DFT results

When a substitutional antimony impurity at the amorphous-Ti0.50Si0.50-on-Si contact (sample 17, atomic plane 2, Si site 3, first shell of 1 Ti and 4 Si) is calculated with r2SCAN meta-GGA, the excess volume introduced by the dopant is 10.8 Å³, the residual energy after dopant removal is 0.00071 eV and the absolute residual volume change after dopant removal is 0.11 Å³.
We ran r2SCAN meta-GGA on P for Si in plane 4 (site 7, with 4 Si as neighbours) at a contact of amorphous Ti0.50Si0.50 on Si, wide sample 5 and found that its excess volume introduced by the dopant is -2.07 Å³, its residual energy after dopant removal is 0.0010 eV and its absolute residual volume change after dopant removal is 0.083 Å³.
We ran r2SCAN meta-GGA on the Ge-site As impurity in an a-Ti0.50(Si,Ge)0.50 film contacting Si0.5Ge0.5 (site 8 of sample 9, coordination shell of 6 Ti and 1 Ge) and found that its excess volume introduced by the dopant is 2.88 Å³, its residual energy after dopant removal is 2e-05 eV and its absolute residual volume change after dopant removal is 0.55 Å³.
We ran r2SCAN meta-GGA on In for Ge in plane 1 (site 3, with 2 Ti, 1 Ge and 2 Si as neighbours) at a contact of amorphous Ti0.33(Si,Ge)0.67 on Si0.5Ge0.5, sample 3 and found that its excess volume introduced by the dopant is 4.98 Å³, its residual energy after dopant removal is 0.00076 eV and its absolute residual volume change after dopant removal is 0.41 Å³.
When B_Si at the a-Ti0.50Si0.50/Si contact (plane 4, site 4, 4 Si neighbours, sample 14) is calculated with r2SCAN meta-GGA, the excess volume introduced by the dopant is -10.9 Å³, the residual energy after dopant removal is 6e-05 eV and the absolute residual volume change after dopant removal is 0.23 Å³.
When the S-doped a-Ti0.50Si0.50/Si contact (wide sample 1, dopant on Si site 7 in plane 1, coordination: 4 Ti + 3 Si) is calculated with r2SCAN meta-GGA, the excess volume introduced by the dopant is 3.66 Å³, the residual energy after dopant removal is 0.00013 eV and the absolute residual volume change after dopant removal is 0.039 Å³.
We ran r2SCAN meta-GGA on Se_Si at the a-Ti0.50Si0.50/Si contact (plane 2, site 1, 4 Si neighbours, sample 19) and found that its excess volume introduced by the dopant is 12.1 Å³, its residual energy after dopant removal is 0.00013 eV and its absolute residual volume change after dopant removal is 0.064 Å³.
We ran r2SCAN meta-GGA on an amorphous Ti0.50(Si,Ge)0.50 contact on Si0.5Ge0.5 (sample 18) with B in place of the plane-1 Si atom at site 1 (adjacent to 1 Ti, 1 Ge and 3 Si) and found that its excess volume introduced by the dopant is -8.22 Å³, its residual energy after dopant removal is 0.0011 eV and its absolute residual volume change after dopant removal is 0.28 Å³.